First-principles data

At the GGA-PBEsol level, AgAu (No. 129) (2:2 superlattice) shows an average volume per atom of 16.9 A^3/atom. According to GGA-PBEsol, CsKAgF5 (No. 47) (3:3 superlattice) has an average volume per atom of 19.9 A^3/atom.